Compound	Symmetry	System	Theory	Result
MgZn2O3	P3m1	-	PBEsol	elastic constant C33 187.8 GPa; elastic constant C44 40.29 GPa; Poisson's ratio (Hill average) 0.358; longitudinal speed of sound in a polycrystal 6.356 km/s; transverse speed of sound in a polycrystal 2.986 km/s; elastic Debye temperature 439.3 K
InGa6Sb7	R3	-	r²SCAN	calculated smallest direct gap 0.327 eV
Mg3Gd2Co2	C2/m	-	PBEsol	density of states within about 0.2 eV of the Fermi level 0.765 states/eV per atom; spin polarisation near the Fermi level 1.99 %; largest spin moment on one atom 6.887 μB
Au12InSn2	I4/m, #87	-	PBEsol	volume 18.0 Å³/atom
Ag4CdHgBr8	Amm2, #38	-	r²SCAN	median energy of the optical transitions 7.486 eV
FePd2Ni	P2/m, #10	at p = 12 GPa	PBEsol	net magnetic moment 1.08 μB/atom
Y2Pd6In	P-3m1	-	r²SCAN	elastic constant C44 8.80 GPa; Poisson's ratio (Hill average) 0.419
Co6NiSn2Si2	P3m1, #156	-	mBEEF	density of states within about 0.4 eV of the Fermi level 0.595 states/eV per atom; spin polarisation near the Fermi level -22.62 %; largest spin moment on one atom 1.684 μB